Calculated properties

CuAl5, (110)-oriented film, slab thickness ca. 9 Å, Miller indices {111} in the underlying cubic lattice, Mg substitution at the outermost Al positions | DFT-HSE06 | DOS near EF (about ±0.2 eV) 0.369 states/eV per atom
Nb6Mn7 (R-3m), (10-11) surface, 4.1 Å film | DFT-r2SCAN | DOS near EF (about ±0.2 eV) 1.018 states/eV per atom
NiAlS2 (I-42d), (110) surface, 3.7 Å film | DFT (LDA) | DOS near EF (about ±0.2 eV) 0.541 states/eV per atom | spin polarization near the Fermi level -81.65 % | maximum site-projected spin moment 0.780 μB
BaCuSn3 (I4mm) | HSE12 | DOS near EF (about ±0.2 eV) 0.185 states/eV per atom
LaFeCN (P4/nmm), (100) surface, 5.4 Å film | MS1 | DOS near EF (about ±0.2 eV) 0.388 states/eV per atom | spin polarization near the Fermi level 22.19 % | maximum site-projected spin moment 2.422 μB
L10 AuCu (P4/mmm) | DFT (LDA) | DOS near EF (about ±0.2 eV) 0.304 states/eV per atom
LaPtRhGe2, (100)-oriented film, ~8 Å thick, indexed on the ordered crystal's axes | DFT-r2SCAN | DOS near EF (about ±0.2 eV) 0.616 states/eV per atom
HfZr2C3 (P-3m1) | r2SCAN+rVV10+SOC | DOS near EF (about ±0.2 eV) 0.126 states/eV per atom
NbCo3, (0001)-oriented film, thickness ≈ 14 Å, Rh substituted for the outermost Co | DFT-PBEsol | DOS near EF (about ±0.2 eV) 1.187 states/eV per atom
Zr2Sn(001) slab (Pnma), d_slab = 4.6 Å | r2SCAN+SOC | DOS near EF (about ±0.2 eV) 1.088 states/eV per atom
La2PtSe (P63/mmc) | vdW-DF2 | DOS near EF (about ±0.2 eV) 0.508 states/eV per atom
Mg4La2PtPd(010) slab (Amm2), d_slab = 6.4 Å | DFT-HSE06 | DOS near EF (about ±0.2 eV) 0.552 states/eV per atom
UIrSi3 (I4mm) | PBEsol+SOC (remark: doubtful) | DOS near EF (about ±0.2 eV) 1.213 states/eV per atom | maximum site-projected spin moment 1.448 μB | maximum magnitude of the site-projected orbital moment 1.938 μB
UMn4P2(001) slab (P42/mnm), d_slab = 7.1 Å | DFT (LDA) (remark: doubtful) | DOS near EF (about ±0.2 eV) 1.595 states/eV per atom | spin polarization near the Fermi level 20.70 % | maximum site-projected spin moment 1.506 μB
Ag3Te(10-11) slab (P63/mmc), d_slab = 10.6 Å | DFT-r2SCAN | DOS near EF (about ±0.2 eV) 0.162 states/eV per atom
AgAl (P4/mmm) | DFT-HSE06 | DOS near EF (about ±0.2 eV) 0.308 states/eV per atom
L12 TiCo3 (Pm-3m) | DFT-r2SCAN (remark: doubtful) | DOS near EF (about ±0.2 eV) 0.817 states/eV per atom | mean Fermi speed 2.819 10⁵ m/s | spin polarization near the Fermi level -92.64 % | maximum site-projected spin moment 1.286 μB
LaYCu2Si2, (11-20)-oriented film, slab thickness of about 8 Å, indexed in the ordered cell, Cu atoms nearest the surface replaced with Ni | DFT-PBEsol | DOS near EF (about ±0.2 eV) 0.644 states/eV per atom
BaPdAgZn (R3m) | DFT-r2SCAN | DOS near EF (about ±0.2 eV) 0.375 states/eV per atom | mean Fermi speed 5.970 10⁵ m/s
In4PSb3 (R3m) | r2SCAN+D3(BJ) | DOS near EF (about ±0.2 eV) 0.037 states/eV per atom
W5Mo4, (100) film, about 9 Å thick | MGGAC | DOS near EF (about ±0.2 eV) 0.993 states/eV per atom
Y5RuCu4 (P4/mmm), (110) surface, 9.6 Å film | SOGGA | DOS near EF (about ±0.2 eV) 0.839 states/eV per atom
fluorite-type AuIn2(311) slab, d_slab = 11.8 Å | r2SCAN+SOC | DOS near EF (about ±0.2 eV) 0.431 states/eV per atom
SrPt2GaGe (P4/nmm), (100) surface, 8.6 Å film | TM | DOS near EF (about ±0.2 eV) 0.572 states/eV per atom
YAu3Ga2(100) slab (C2/m), d_slab = 22.9 Å | DFT-r2SCAN | DOS near EF (about ±0.2 eV) 0.343 states/eV per atom
Hf3Zr3GaSb2 (P-62m), (10-10) surface, 19.5 Å film | DFT-PBEsol | DOS near EF (about ±0.2 eV) 0.770 states/eV per atom
ZrPtPdIn(110) slab (F-43m), d_slab = 9.3 Å | DFT-r2SCAN | DOS near EF (about ±0.2 eV) 0.611 states/eV per atom
Ag2ZnIn (I4/mmm), (100) surface, 4.1 Å film | DFT (LDA) (remark: doubtful) | DOS near EF (about ±0.2 eV) 0.457 states/eV per atom
Ir2CoGe4, (110)-oriented film, ~10 Å thick, indexed on the ordered crystal's axes | optB88-vdW | DOS near EF (about ±0.2 eV) 0.620 states/eV per atom
Sc5TiAs6(010) slab (C2/m), d_slab = 5.7 Å | DFT-PBEsol | DOS near EF (about ±0.2 eV) 0.545 states/eV per atom
La2Ag2SiSn (P3m1) | DFT-PBEsol | DOS near EF (about ±0.2 eV) 0.206 states/eV per atom | VRH shear modulus G 39.35 GPa | E_VRH 100.5 GPa | C11 146.2 GPa | C12 65.67 GPa | C13 53.33 GPa
LaSnO, (100)-oriented film, slab thickness of about 10 Å, indexed in the ordered cell, La atoms nearest the surface replaced with Lu | DFT-PBEsol | DOS near EF (about ±0.2 eV) 0.225 states/eV per atom